Simulation summary

crystal, space group, case, measured, functional, remark, theoretical smallest direct gap [eV]
Al5As3Sb2, Imm2, -, -, PBEsol, -, 0.645
CsGeBiBr₆, No. 149, "(112̄0) surface, t_film = 7.3 Å", -, PBEsol, -, 2.711
Sn₃Zr₂S₅Se₅, No. 8, "2D sheet, 1L", -, HISS, -, 1.805
BaZnOS (barium zinc oxysulfide), No. 29, "(100) surface, t_film = 15.6 Å", -, HSEsol, "doubtful: differences from other cells or methods may come from unequal k-meshes, smearings or other settings", 3.051
AlIn₂As₃, No. 44, -, -, LDA, doubtful: the gap is so narrow that the bands may be crossed or inverted, 0.118
CdZn₂S₃, No. 36, -, -, HSE06@PBE, -, 2.841
Pb₄Se₃Te, No. 123, "(110) surface, t_film = 9.3 Å", -, r2SCAN, -, 0.826
GeSb₂Te₄ (GST124), No. 160, -, -, rev-vdW-DF2, -, 0.251
NaLaSe2, R-3m, -, -, sX-LDA, -, 3.033
Re₂SSe₂Te, No. 2, "2D sheet, layer count 2", -, GW (G₀W₀@r2SCAN), -, 2.023
Sn₂GeS₂Se₄, No. 12, "2D sheet, layer count 2", -, HSE06+D3, "doubtful: differences from other cells or methods may come from unequal k-meshes, smearings or other settings", 1.235
ZnCaBaAs₂, No. 36, "(110) surface, t_film = 12.5 Å", -, HSEsol, -, 1.420
AgInSe2, R3m, "(11-20) surface, 6.5 Å film", bulk AgInSe2 (I-42d): band gap = 1.2 eV, r2SCAN, -, 1.017
CsCNSe, No. 62, "(100) surface, t_film = 12.1 Å", -, r2SCAN, -, 4.473
Al3PAs2, Cmc21, -, -, TPSS, -, 2.218
ZnMgSi₂O₆, No. 15, -, -, HSE12, -, 6.735
CdPb₂SeTe₂, No. 156, "(112̄0) surface, t_film = 8.7 Å", -, MS1, -, 1.370
InSbSTe₂, No. 6, "2D sheet, 1L", -, HSE06+D3, -, 1.351
Sr2NF, Fd-3m, "(001) surface, 7.9 Å film", -, r2SCAN, -, 1.084
Sr₅S₄Se, No. 12, "(100) surface, t_film = 18.4 Å", -, HSEsol, -, 1.724
AuCsSe₃, No. 15, "(100) surface, t_film = 9.1 Å", -, HISS, -, 2.531
Al₃Ga₂As₃Sb₂, No. 119, "(100) surface, t_film = 6.2 Å", -, HSE06, -, 1.010
Zn₂SiF₈, No. 12, -, -, mBEEF, -, 6.135
TaAsO₅, -, "(100)-oriented slab, thickness t ≈ 10 Å (ordered-cell indices), Se substitution at the outermost O sites", -, MS0, -, 0.948
Zn₂BeMgTe₄, No. 156, -, -, HLE16, -, 2.425
Ag₂SiS₃, No. 36, -, -, LDA, -, 1.516
RbI₃ (rubidium triiodide), No. 62, -, -, HSE06, -, 2.927
Ga2SeS, P-3m1, "sheet, 1 layer", -, r2SCAN+D3(BJ), -, 2.883